* ScNiPdGa (F-43m): DFT-r2SCAN absorptive part of the interband relative permittivity at 0.5 eV 32, absorptive part of the interband relative permittivity at 0.75 eV 22, absorptive part of the interband relative permittivity at 1 eV 22, absorptive part of the interband relative permittivity at 1.25 eV 31, absorptive part of the interband relative permittivity at 1.5 eV 16, absorptive part of the interband relative permittivity at 2 eV 10
* Li2Pd4HgPb (R-3m): DFT-r2SCAN calculated SOC-corrected band gap 0.00 eV
* LiPdRhO4 (Imma): DFT-r2SCAN electron DOS mass mde 0.69 m0, effective density of states at the conduction band edge at room temperature 1.4e+19 cm^-3, spacing of the two lowest CBs 0.40 eV, hole eff. mass 1.9 m0, density-of-states mass md* for holes 2.0 m0, valence band effective density of states Nv at room temperature 6.9e+19 cm^-3
* La2Mo2O9 (P1): DFT-r2SCAN energy offset between the first and second valence bands 0.01 eV
* CaHf(PO4)2 (Pnma): r2SCAN shifted to the HSE06 gap absorption threshold for vertical transitions at α = 1 μm⁻¹ 7.28 eV, calculated absorption threshold measured from the band-gap energy 0.17 eV, absorption threshold for vertical transitions at α = 10 μm⁻¹ 7.33 eV, absorption coefficient at 589 nm from direct transitions 0.00 per μm, ideal solar cell efficiency η (thickness L = 0.5 μm, direct absorption) 0.0 %
* La4CuSn8 (Pmm2): DFT-r2SCAN mean La Bader volume 24.4 Å3, mean Cu Bader volume 17.1 Å3, mean Sn Bader volume 31.9 Å3
* Ba2AlTaO6 (R-3m): DFT-HSE06 calculated Eg^dir 4.88 eV, calculated SOC-corrected band gap 4.85 eV, calculated lowest direct energy gap with spin–orbit effects 4.85 eV
* SrPdPtSn2 (P4/nmm): DFT-r2SCAN unscreened plasma frequency 5.08 eV, Fermi velocity vF (rms) 7.35 ×10⁵ m/s, λ × ρ0 14.3 ×10⁻¹⁶ Ω m², lowest Drude plasma frequency 3.03 eV, ωp,max 5.84 eV, best-axis ρλ 10.7 ×10⁻¹⁶ Ω m²
* TaNiRhGa (I-4m2): DFT-r2SCAN density of states at the Fermi energy including spin-orbit interaction 0.13 per eV per atom
* HfZr2N3 (P-3m1): DFT-r2SCAN absorptive part of the interband relative permittivity at 0.5 eV 68, absorptive part of the interband relative permittivity at 0.75 eV 15, absorptive part of the interband relative permittivity at 1 eV 5.8, absorptive part of the interband relative permittivity at 1.25 eV 3.0, absorptive part of the interband relative permittivity at 1.5 eV 1.8, absorptive part of the interband relative permittivity at 2 eV 0.94
* ZnCr4Se8 (F-43m): DFT-HSE06 calculated VBM–CBM gap 0.00 eV
* Mg2RhSn2 (C2/m), 119Sn Mössbauer spectrum: DFT-r2SCAN average Mössbauer isomer shift (IS) referenced to CaSnO3 or SnO2 1.95 mm/s